Computed values

intermetallic MgNiIn3 [P21/m, #11]; r²SCAN; states at the Fermi level per eV per atom of its element (Ni 3d): 0.36; states at the Fermi level per eV per atom of its element (In 5s): 0.070; states at the Fermi level per eV per atom of its element (In 5p): 0.30
Ti4Hf2Ge3N3 [C2/c, #15]; r²SCAN; states at the Fermi level per eV per atom of its element (Hf 5d): 0.45; states at the Fermi level per eV per atom of its element (Ti 3d): 0.93; states at the Fermi level per eV per atom of its element (Ge 4s): 0.028; states at the Fermi level per eV per atom of its element (Ge 4p): 0.21; states at the Fermi level per eV per atom of its element (N 2p): 0.070
intermetallic Mn2IrPt9 [P4/mmm, #123]; r²SCAN; states at the Fermi level per eV per atom of its element (Mn 3d): 0.21; states at the Fermi level per eV per atom of its element (Ir 5d): 1.34; states at the Fermi level per eV per atom of its element (Pt 5d): 0.96
intermetallic Au2InSnBi [C2/m, #12]; r2SCAN+rVV10; states at the Fermi level per eV per atom of its element (Bi 6p): 0.57
holmium osmium boride HoOsB2 [Pnma, #62]; r²SCAN; states at the Fermi level per eV per atom of its element (Ho 5d): 0.23; states at the Fermi level per eV per atom of its element (Os 5d): 0.75; states at the Fermi level per eV per atom of its element (B 2p): 0.18
Sr2Ir3PdSb4 [P-4m2]; r²SCAN; states at the Fermi level per eV per atom of its element (Sr 4d): 0.35; states at the Fermi level per eV per atom of its element (Ir 5d): 0.62; states at the Fermi level per eV per atom of its element (Pd 4d): 0.32; states at the Fermi level per eV per atom of its element (Sb 5s): 0.028; states at the Fermi level per eV per atom of its element (Sb 5p): 0.37
intermetallic ZrBi2 [I4/mcm, #140]; r2SCAN+rVV10; states at the Fermi level per eV per atom of its element (Zr 4d): 0.28; states at the Fermi level per eV per atom of its element (Bi 6s): 0.015; states at the Fermi level per eV per atom of its element (Bi 6p): 0.14
intermetallic Ni3Al2 [P63/mmc, #194]; r²SCAN; states at the Fermi level per eV per atom of its element (Ni 3d): 0.25; states at the Fermi level per eV per atom of its element (Al 3p): 0.11